## unsupported 2-cation-layer ZrO2 (010) slab cleaved from the centrosymmetric orthorhombic Pbcn phase, indices defined for lattice constants 5.0, 5.6, 5.2 Å, nothing adsorbed
r2SCAN+rVV10 results
remark: not checked against measurements; the Pbcn crystal isn't quite a minimum; the film left that phase as it relaxed, and what it became depends on the search
cation interlayer distance d_1,2, counted from the surface and averaged over the two sides of the slab: 2.709 Å

## T-phase (P42/nmc) Hf0.5Zr0.5O2 (110) film with 6 layers of metal ions and vacuum on both sides, indexed with a = 3.6 Å, b = 3.6 Å, c = 5.2 Å, alternating Hf/Zr layers, coverage of 1 HF per 26 Å² surface cell on each side
r2SCAN+rVV10 results
remark: not checked against measurements; it may have no barrier to the lower form; only metastable
cation interlayer distance d_1,2, counted from the surface and averaged over the two sides of the slab: 2.602 Å
cation interlayer distance d_2,3, counted from the surface and averaged over the two sides of the slab: 2.522 Å
cation interlayer distance d_3,4, counted from the surface and averaged over the two sides of the slab: 2.545 Å

## freestanding (001)-oriented HfO2 thin film 6 cation layers thick, cut from the ferroelectric orthorhombic Pca2_1 phase, polar axis ∥ c, 2 × (F⁻ added at the P+ face, O → F at the P− face)/26 Å², faces defined by as-cut P
r2SCAN+rVV10 results
remark: not checked against measurements; the film left that phase as it relaxed, and what it became depends on the search
out-of-plane distance between metal-ion layers 1 and 2, numbered from the positively poled face: 2.572 Å
out-of-plane distance between metal-ion layers 2 and 3, numbered from the positively poled face: 2.593 Å
out-of-plane distance between metal-ion layers 3 and 4, numbered from the positively poled face: 2.589 Å
out-of-plane distance between metal-ion layers 4 and 5, numbered from the positively poled face: 2.593 Å
out-of-plane distance between metal-ion layers 5 and 6, numbered from the positively poled face: 2.572 Å